Calculated properties

| Compound | Symmetry | Case | Functional | Result |
|---|---|---|---|---|
| LiScTi2O6 | Pmc21 | Pb incorporated on the Li sublattice (PbLi), 1 in 4 | r2SCAN | lattice constant a 7.564 Å; lattice constant b 5.146 Å; lattice constant c 5.381 Å; mean distance from the doped site to its 4 nearest neighbours 2.415 Å; change in volume per atom 3.191 % |
| molybdenum diphosphide | Cmc21 | Li incorporated on the Mo sublattice (LiMo), 1 in 12 | r2SCAN | lattice constant a 3.146 Å; lattice constant b 11.26 Å; lattice constant c 5.018 Å; mean distance from the doped site to its 7 nearest neighbours 2.532 Å; change in volume per atom 0.382 % |
| Co3Ni8 | C2/m | Zn substituting for Co (next to 4 Co and 8 Ni), 16.7% Zn | r2SCAN | lattice constant a 7.851 Å; lattice constant b 3.482 Å; lattice constant c 8.864 Å; mean distance from the doped site to its 12 nearest neighbours 2.496 Å; change in volume per atom 0.755 % |
| SrMoF6 | Fm-3m | S incorporated on the F sublattice (SF), 1 in 24 | PBEsol | lattice constant a 8.644 Å; mean distance from the doped site to its nearest neighbour 2.134 Å; change in volume per atom -1.848 % |
| V4AuCuC2 | P-6m2 | - | r2SCAN | lattice constant a 2.902 Å; lattice constant c 13.00 Å |
| Ba2CdSb2 | Cmc21 | - | r2SCAN | lattice constant a 4.919 Å; lattice constant b 18.44 Å; lattice constant c 8.495 Å |
| YBiSe | P4/nmm | S incorporated on the Se sublattice (SSe), 12.5% S | r2SCAN | lattice constant a 4.257 Å; lattice constant c 8.907 Å; mean distance from the doped site to its 5 nearest neighbours 2.985 Å; change in volume per atom -0.673 % |
| Sc3Hf4Zr4 | P-1 | - | r2SCAN | lattice constant a 3.202 Å; lattice constant b 4.505 Å; lattice constant c 17.92 Å |
| copper aluminum ditelluride | I-42d | Pb incorporated on the Al sublattice (PbAl), 1 in 8 | r2SCAN | lattice constant a 6.082 Å; lattice constant c 12.14 Å; mean distance from the doped site to its 4 nearest neighbours 2.968 Å; change in volume per atom 2.531 % |
| SrVO2H | P4/mmm | Ni incorporated on the vanadium sublattice (Ni_V), 1 in 8 | r2SCAN | lattice constant a 3.938 Å; lattice constant c 3.637 Å; mean distance from the doped site to its 6 nearest neighbours 1.939 Å; change in volume per atom -0.768 % |
| nickel tungstate | C2/m | Sb incorporated on the Ni sublattice (SbNi) (site 2 of 2), 1 in 4 | r2SCAN | lattice constant a 9.739 Å; lattice constant b 8.738 Å; lattice constant c 8.099 Å; mean distance from the doped site to its 6 nearest neighbours 2.209 Å; change in volume per atom 7.053 % |
| Pd2Te | I4/mmm | - | r2SCAN | lattice constant a 3.621 Å; lattice constant c 8.184 Å; density 10.53 g/cm³; mean distance to the nearest neighbour 2.697 Å; shortest distance between two atoms 2.697 Å |